Simulation summary

A sheet of SbSeO was studied in HSEsol, where its calculated max. energy gap near E_F equals 1.980 eV and its calculated E_gap (HOMO-LUMO) equals 1.980 eV.

As measured, undoped ZnSe (zincblende, F-43m) has a band gap of 2.7 eV (298 K). Within r2SCAN, C substituting for Se in zinc-blende ZnSe [F-43m] (25% C) is found to have a calculated max. energy gap near E_F of 2.075 eV and a calculated E_gap (HOMO-LUMO) of 0.000 eV.

Within HSE06, aluminum replacing silicon (Al_Si) (site 4 of 9) in Sn2GeSi9 [Pmm2] (1 out of 36) is found to have a calculated max. energy gap near E_F of 0.604 eV and a calculated E_gap (HOMO-LUMO) of 0.000 eV.

Within HISS, vanadium replacing tin in wurtzite-stannite SnZnCu2S4 (1 out of 4) is found to have a calculated max. energy gap near E_F of 1.645 eV, a calculated E_gap (HOMO-LUMO) of 1.645 eV, a total spin moment m_s of the cell of 1 μB and a highest spin moment of any atom of 1.119 μB.

Hf2TiO6 [P42/mnm] was studied in TASK, where its calculated max. energy gap near E_F equals 3.466 eV and its calculated E_gap (HOMO-LUMO) equals 3.466 eV.

Within r2SCAN, a neutral selenium monovacancy (V_Se) (site 6 of 6) in a sheet of ordered Hf0.75Zr0.25S0.5Se1.5 (36-atom simulation cell) is found to have a calculated max. energy gap near E_F of 1.373 eV and a calculated E_gap (HOMO-LUMO) of 0.000 eV.

Within HSEsol, a neutral oxygen monovacancy (V_O) (1-fold site) in MoCu2O5 [C2/m] (32-atom simulation cell) is found to have a calculated max. energy gap near E_F of 0.821 eV, a calculated E_gap (HOMO-LUMO) of 0.821 eV, a total spin moment m_s of the cell of 6 μB and a highest spin moment of any atom of 0.726 μB.

Measurements on undoped CdGeAs2 (chalcopyrite, I-42d) find a band gap of 0.55 eV. Ca substituting for Cd in chalcopyrite CdGeAs2 [I-42d] (1 in 10) was studied in r2SCAN, where its calculated max. energy gap near E_F equals 0.231 eV and its calculated E_gap (HOMO-LUMO) equals 0.231 eV.